Computed values

Calculations on Pt(111) with adsorbed CH2C(O)CHC(CH2)O with rev-vdW-DF2 yield a shortest bond from adsorbate C to surface Pt of 2.12 Å, a shortest bond from adsorbate O to surface Pt of 2.16 Å, a longest C-C bond length within the adsorbate of 1.48 Å and a longest C-O bond length within the adsorbate of 1.30 Å.